Within PBEsol (partly with r²SCAN force constants) + T-matrix and Boltzmann transport, B on O's site in bixbyite In2O3 in Ia-3 (charge +5, B relaxed off the site, like an interstitial beside a vacancy, no free-carrier scattering, 1e20 defects/cm³) (remark: the same calculation in r2SCAN missed its lab check on dopants that give free carriers; the defect's scattering is probably a little low) is found to have a phonon thermal conductivity degradation (T = 300 K) of 37 % and an extra thermal resistivity at room temperature of 45 m K/kW.
The ligand transfer F* + CH3OH → OCH3* + HF, which hands OCH3 to a top Zr atom (originally bonded to 6 F) on (100) face of β-ZrF4 (A = 1.54 nm² per surface cell) was studied in r²SCAN+rVV10 (remark: this method missed its lab check on barriers; the saddle may be that of another motion), where its reaction barrier with respect to the adsorbed reactant equals 1.23 eV, its transition-state energy relative to the separated reactants equals -0.33 eV, its reverse barrier from the adsorbed products equals 0.15 eV and its highest overall barrier between any state and a later state, with the desorption step counted equals 1.51 eV.
Within r²SCAN+rVV10, the etch step (*Si)2(*SiF)SnF + F2(g) → (*Si)(*SiF)SnF2 + *SiF (F2 breaking the Sn-Si back bond; Sn in place of the reacting Si atom) on F-Si(100) surface (2×1, 1 F on each dimer atom) (1.18 nm² slab model) (remark: not checked against measurements) is found to have an energy of the product state with respect to the non-interacting reactants of -6.51 eV.
Co on Ge's site in diamond-cubic Ge in Fd-3m (at the measured lattice, charge -1, spin 1, about C3v symmetry, nucleus: Ge with 4 Ge at 2.45 to 2.47 Å, 3.97 Å from the atom with the most spin, mean of 3 alike) was studied in hybrid DFT (HSE06) (remark: sensitive to the k-mesh; the isotropic part lacks core polarization), where its isotropic ⁷³Ge hyperfine constant equals -4.56 MHz and its b(⁷³Ge) (hyperfine tensor with A∥ = a + 2b) equals 0.47 MHz.